DFT results

Within hybrid DFT (HSE06), the (110) Y4IrAg3 surface (P4/mmm) (7.4 Å thick film) (remark: doubtful: it includes the strain energy of another functional's geometry) is found to have a surface energy of 1.05 J/m2.
Within PET-OMat-S (machine-learned potential), the (010) CdNiF4 surface (Cmmm) (10.4 Å thick film) is found to have a surface energy of 0.49 J/m2.
The (10-10) surface of NbMn2 (P63/mmc) (4.1 Å film) was studied in DFT-PBEsol, where its surface energy equals 3.30 J/m2.
the (100) Ga2AlN2P surface (Imm2) (10.2 Å thick film) was studied in GAM (remark: doubtful: it includes the strain energy of another functional's geometry), where its surface energy equals 0.80 J/m2.
Within hybrid DFT (HSE06), the (110) surface of RhCo2Ni (P4mm) (3.6 Å film) (remark: doubtful: it includes the strain energy of another functional's geometry) is found to have a surface energy of 1.59 J/m2.
the (001) ZrPtPd2 surface (Cmcm) (9.2 Å thick film) was studied in DFT-PBEsol, where its surface energy equals 1.82 J/m2.
Within DFT-PBEsol, the (10-10) CaPd2NiGa4 surface (R-3m) (6.0 Å thick film) is found to have a surface energy of 1.31 J/m2.
Within PET-MAD-S 1.6 (machine-learned potential), the (001) CaInF6 surface (Fm-3m) (8.6 Å thick film) is found to have a surface energy of 0.35 J/m2.
Within DFT-PBEsol, the (010) Nb2VSe4 surface (C2/m) (8.6 Å thick film) (remark: not the ground state) is found to have a surface energy of 1.13 J/m2.
Within hybrid DFT (HSE06), the (001) MgRhIn2 surface (Cmcm) (4.2 Å thick film) (remark: doubtful: it includes the strain energy of another functional's geometry) is found to have a surface energy of 1.07 J/m2.
Within r2SCAN+SOC, the (101) surface of NbIr (P4/mmm) (6.9 Å film) (remark: doubtful: it includes the strain energy of another functional's geometry) is found to have a surface energy of 2.53 J/m2.
The (010) surface of Sr4Ca3Zn2 (C2/m) (6.3 Å film) was studied in DFT-PBEsol, where its surface energy equals 0.51 J/m2.
the (11-20) BeHfSi surface (P6_3/mmc) (3.7 Å thick film) was studied in GAM, where its surface energy equals 2.92 J/m2.
The (110) surface of YScCu2 (P4/mmm) (9.4 Å film) was studied in hybrid DFT (HSE06) (remark: doubtful: it includes the strain energy of another functional's geometry), where its surface energy equals 1.17 J/m2.
the (110) PtNi5 surface (P4/mmm) (7.3 Å thick film) was studied in DFT (r2SCAN), where its surface energy equals 2.28 J/m2.
the (10-10) ScPtNiGa surface (P6_3mc) (3.6 Å thick film) was studied in hybrid DFT (HSE06) (remark: doubtful: it includes the strain energy of another functional's geometry), where its surface energy equals 2.05 J/m2.
the (001) Rh4Co surface (C2/m) (11.2 Å thick film) was studied in DFT (r2SCAN) (remark: doubtful: it includes the strain energy of another functional's geometry), where its surface energy equals 2.41 J/m2.
Experiment gives the (001) surface of NaCl (Fm-3m) a surface energy of 0.3 J/m² ((001) face, extrapolated to 0 K, cleavage or contact angle). The (001) surface of rock-salt NaCl (Fm-3m) (11.2 Å film) was studied in DFT (r2SCAN), where its surface energy equals 0.20 J/m2.
the (10-11) Ta7Rh6 surface (R-3m) (13.3 Å thick film) was studied in DFT-PBEsol, where its surface energy equals 2.93 J/m2.
the (010) Mg2GaGe surface (P2_1/m) (6.0 Å thick film) was studied in PET-MAD-S 1.6 (machine-learned potential), where its surface energy equals 0.81 J/m2.
Within HISS, the (100) Si7C surface (I-42m) (5.2 Å thick film) (remark: doubtful: it includes the strain energy of another functional's geometry) is found to have a surface energy of 1.81 J/m2.
Within DFT (r2SCAN), the (11-20) ScPd2Ga surface (P6_3/mmc) (10.6 Å thick film) is found to have a surface energy of 1.45 J/m2.
Within DFT-PBEsol, the (110) double perovskite Ba2HoNbO6 surface (5.9 Å thick film) is found to have a surface energy of 1.19 J/m2.
the (100) Zr2Ge surface (I4/mmm) (7.8 Å thick film) was studied in hybrid DFT (HSE06) (remark: doubtful: it includes the strain energy of another functional's geometry), where its surface energy equals 1.94 J/m2.